Simulation summary

We ran HSE06 on r2SCAN+rVV10 geometries on polar orthorhombic (Pca21) ZrO2 with Y on 6.25% of the cation sites and Ta on 6.25% of the cation sites ((001) film at 0% biaxial strain, one quasi-random Zr28Y2Ta2O64 cell, lowest unconstrained path found for polarization reversal in 32 formula units) and found that its calculated band gap (at the transition state) is 5.5 eV.
When the 8-formula-unit CaTiO₃ perovskite supercell with 1 Y substituted for Ca and 1 Al for Ti (one SQS realization, zero-stress geometry, s.g. P1) is calculated with r2SCAN+rVV10 (remark: not checked against measurements), the calculated band gap is 2.9 eV.
When Ce-alloyed polar Pca2₁ HfO₂ with Ce on 6.25% of cation sites (epitaxially strained to the (001) plane of the polar phase at -2% biaxial strain, in its own lowest-energy orientation, single Hf₃₀Ce₂O₆₄ SQS) is calculated with DFT-r2SCAN (remark: not checked against measurements), the calculated band gap (counting any defect levels) is 2.4 eV.
We ran r2SCAN+rVV10 on monoclinic P21/c HfO₂ with 18.8% cation-site Al doping and 4.69% of O sites vacant for charge compensation (fully relaxed, single Hf₂₆Al₆O₆₁ SQS) (remark: not checked against measurements) and found that its calculated band gap (counting any defect levels) is 4.4 eV.
When monoclinic (P21/c) ZrO2 with Si on 12.5% of the cation sites, with the dopants filling adjacent cation planes in turn, normal to the polar phase's a axis (stress-free, Zr28Si4O64 cell) is calculated with DFT-PBEsol (remark: not checked against measurements), the calculated band gap (counting any defect levels) is 3.4 eV.
When wurtzite Al₀.₇₅Sc₀.₂₅N with Hf on 8.33% of the cation sites and C on 8.33% of the anion sites (fully relaxed, single Al₃₂Sc₁₂Hf₄C₄N₄₄ SQS) is calculated with HSE06 on r2SCAN+rVV10 geometries (remark: this method missed its lab check), the calculated band gap (counting any defect levels) is 3.5 eV.
When rutile TiO₂ with 1 Ti replaced by Al and 1 by P in a supercell of 8 formula units (lowest-energy configuration found, zero stress, space group P1) is calculated with DFT-PBEsol (remark: not checked against measurements), the calculated band gap is 2.4 eV.
When a bilayer of H-MoSTe (S-Mo-Te from the bottom) on MoSe2 in AbA CbC stacking (sites lettered from the bottom, anions in capitals, strained to a common lattice) is calculated with r2SCAN+rVV10 (remark: not checked against measurements), the calculated band gap is 0.6 eV.
When antipolar orthorhombic (Pbca) Hf₀.₅Zr₀.₅O₂ doped with 6.25 cat.% Si (epitaxially strained to the (001) plane of the polar phase at -2% biaxial strain, in its own lowest-energy orientation, single Hf₁₅Zr₁₅Si₂O₆₄ SQS) is calculated with HSE06 on r2SCAN+rVV10 geometries (remark: not checked against measurements), the calculated band gap (counting any defect levels) is 5.3 eV.
When antipolar orthorhombic (Pbca) ZrO2 with Sn on 3.12% of the cation sites and uncompensated vacancies on 1.56% of the O sites (stress-free, one quasi-random Zr31SnO63 cell) is calculated with DFT-r2SCAN (remark: not checked against measurements), the calculated band gap (counting any defect levels) is 2.8 eV.
We ran DFT (LDA) on a monolayer of NbOBr₂ isostructural with NbOI₂ (optimized after seeding polar displacements) (remark: not checked against measurements; it has no polar well) and found that its calculated band gap is 0.7 eV.
When tantalum-doped tetragonal HfO₂ (P42/nmc), 12.5% of cation sites occupied by Ta, with compensating vacancies on 3.12% of cation sites (fully relaxed, single Hf₂₇Ta₄O₆₄ SQS) is calculated with DFT-HSE06 (remark: not checked against measurements; the tetragonal cell is distorted, and is tetragonal only on average), the calculated band gap (counting any defect levels) is 5.4 eV.
When Hf₀.₅Zr₀.₅O₂, tetragonal, S.G. P42/nmc, cation sites 12.5% La and 12.5% Ta (fully relaxed, single Hf₁₂Zr₁₂La₄Ta₄O₆₄ SQS) is calculated with r2SCAN+rVV10 (remark: not checked against measurements; the tetragonal cell is distorted, and is tetragonal only on average; the atoms moved further after the cell was relaxed, which leaves some stress), the calculated band gap (counting any defect levels) is 4.1 eV.
We ran r2SCAN+rVV10 on rutile TiO2 with 2 Al for Ti and 2 Cl for O in 8 formula units (lowest arrangement found, stress-free, space group Cm) (remark: not checked against measurements) and found that its calculated band gap is 2.7 eV.
We ran DFT-HSE06 on wurtzite-structure AlN containing 12.5 at.% beryllium and 12.5 at.% hafnium relative to total cations (fully relaxed, single Al₃₆Be₆Hf₆N₄₈ SQS) (remark: this method missed its lab check) and found that its calculated band gap (counting any defect levels) is 3.7 eV.
We ran optB86b-vdW on a 3-layer stack of WS2 in AbA CaC AbA stacking (sites lettered from the bottom, anions in capitals) (remark: not checked against measurements) and found that its calculated band gap is 1.2 eV.